Calculated properties

r2SCAN run on SnGe2O4 in P42/mbc, at 300 K finished: frequency below which heat is carried in 100 nm grains (50%) = 59 cm-1, frequency below which heat is carried in 100 nm grains (90%) = 199 cm-1
r2SCAN run on Ca2Sc2Si2O in No. 139, at 300 kelvin finished: median speed (heat carriers along the best direction) = 3.1 km/s, median lifetime (heat carriers along the best direction) = 9.1 ps
r2SCAN run on HgIn2S4 thiospinel finished: mean on site force constant (Hg) = 60 N/m, mean on site force constant (In) = 119 N/m, mean on site force constant (S) = 117 N/m
r2SCAN run on LiInRh4O8 in No. 216 finished: vibrational free energy (50 K) = 72 meV/atom, vibrational free energy (100 K) = 71 meV/atom, vibrational free energy (200 K) = 64 meV/atom, vibrational free energy (298 K) = 50 meV/atom, vibrational free energy (600 K) = -26 meV/atom, vibrational free energy (1000 K) = -182 meV/atom
r2SCAN run on MgHfIrAl in No. 216, at 300 kelvin finished: cubic forces at classical thermal displacements percent of harmonic = 11, four phonon percent of heat carrying phonons scattering = 4, tunnelling percent of conductivity = 2
r2SCAN run on Mg6CdZnO8 in No. 123 finished: highest phonon frequency = 708 cm-1, highest longitudinal phonon frequency at gamma = 708 cm-1, mean phonon frequency = 345 cm-1, Debye temperature of the mean phonon frequency = 663 K, widest phonon gap = 8 cm-1, zero point energy = 64.2 meV/atom
r2SCAN run on NiFeS4 in No. 14, at 300 kelvin finished: frequency below which heat is carried in 100 nm grains (50%) = 133 cm-1, frequency below which heat is carried in 100 nm grains (90%) = 268 cm-1
HSE06 run on SrHf(AsO4)2 in C2/m finished: electronic permittivity = 2.94, refractive index = 1.71, birefringence = 0.017, reflectance below the gap = 0.069, electronic polarisability = 16.7 Å³ per formula unit
HSE06 run on MnPdO4 in No. 12 finished: electronic permittivity = 7.50, refractive index = 2.74, birefringence = 1.318, reflectance below the gap = 0.216, electronic polarisability = 10.7 Å³ per formula unit
HSE06 + SOC run on Bi12SnO20 in I23, electrons finished: Seebeck coefficient at 600 K (doping 1e+18 per cm³) = -630 μV/K, Seebeck coefficient at 600 K (doping 1e+19 per cm³) = -433 μV/K, Seebeck coefficient at 600 K (doping 1e+20 per cm³) = -240 μV/K, Seebeck coefficient at 600 K (doping 1e+21 per cm³) = -77 μV/K
r2SCAN run on Zn3TeS2 in Cc (remark: signs depend on the cell's orientation) finished: Pockels coefficient (r23) = -1.25 pm/V, Pockels coefficient (r13) = -1.20 pm/V, Pockels coefficient (r31) = 0.05 pm/V, Pockels coefficient (r53) = 0.01 pm/V
r2SCAN+rVV10 and r2SCAN run on InAlSb2 in P-4m2 (remark: signs depend on the cell's orientation) finished: piezoelectric strain coefficient (d15) = 2.5 pC/N, piezoelectric strain coefficient (d31) = 1.2 pC/N
r2SCAN run on MgZr3N in Pm-3m finished: plasma energy = 3.7 eV, root mean square Fermi speed = 0.46 ×10⁶ m/s, states of both spins at Fermi level = 0.45 per eV per atom, electron phonon coupling lambda = 0.38, transport electron phonon coupling = 0.41, phonon energy below which half of the transport coupling lies = 18 meV
r2SCAN run on Li2TiSiO5 in P4/nmm (remark: has imaginary modes) finished: electronic permittivity = 3.34, refractive index = 1.83, birefringence = 0.055, reflectance below the gap = 0.086, electronic polarisability = 9.49 Å³ per formula unit, highest polar longitudinal frequency = 1054 cm-1
r2SCAN+rVV10 run on EuAl2Se4 in No. 66, at 600 kelvin finished: frequency below which heat is carried (50%) = 43 cm-1, frequency below which heat is carried (90%) = 163 cm-1
r2SCAN run on K2EuF6 in No. 71 (remark: without LO-TO splitting) finished: highest zone-center phonon frequency = 402 cm-1